monoclinic hafnium oxide, nitrogen–silicon complex (N$_\text{i}$–Si$_\text{Hf}$), charge +3, atom: N with 3 O at 1.37 to 1.44 Å, 1 Si at 1.87 Å and 1 Hf at 2.76 Å, part of the defect
functional: HSE06 ΔSCF on r2SCAN geometries
remark: such values missed their lab check
N 1s core-level binding energy shift relative to substitutional N on the O site in charge state -1: 10.76 eV